1. dimerized Ge(100)-(2×1) with one terminal Ge-F bond per dimer atom, etch step (*Ge)2(*GeF)GeF + H2O(g) + H2O(g) → (*Ge)2(*GeF)Ge(OH) + HF(g) + H2O(g) (H2O replacing F, with a second H2O as the proton's relay), cell area 1.28 nm²: r2SCAN+rVV10 zero-point vibrational energy (ZPVE) correction to the barrier height from the adsorbed state -0.04 eV, ΔZPE (separated reactants → TS) 0.16 eV, vibrational zero-point term in the energy of co-adsorption of both unreacted molecules 0.21 eV, ΔE_ZPE (separated reactants → separated products) -0.03 eV
2. hydroxylated α-cristobalite SiO₂(101) (single silanols, 4.9 OH/nm²), reaction O-GaMe2* + N2O → O-GaMe(OMe)* + N2 (oxidant's insertion; following O-H* + GaMe3 → O-GaMe2* + CH4; the grafted Ga is bonded to one O and one OH of the surface), cell area 1.63 nm²: r2SCAN+rVV10 ZPE contribution to Ea (from the adsorbed state) -0.09 eV, ΔZPE (separated reactants → transition state) -0.06 eV, ZPE correction to E_ads (before reaction) 0.02 eV, ZPE contribution to ΔE_rxn (separated products relative to separated reactants) 0.00 eV
3. H-Si(111) surface with each top Si atom singly terminated, etch step I2(g) → I (on a further Si) + I (on a further Si), with the surface's Si-Si parted, and Si-H formed (the first reaction of I2 near the Si-Si back bond of (*Si)3SiI), cell area 1.15 nm²: r2SCAN+rVV10 zero-point vibrational energy (ZPVE) correction to the barrier height from the adsorbed state -0.05 eV, ΔZPE (separated reactants → TS) -0.04 eV, ZPE correction to E_ads (before reaction) 0.01 eV, ZPE correction to ΔE_rxn (product relative to separated reactants) 0.00 eV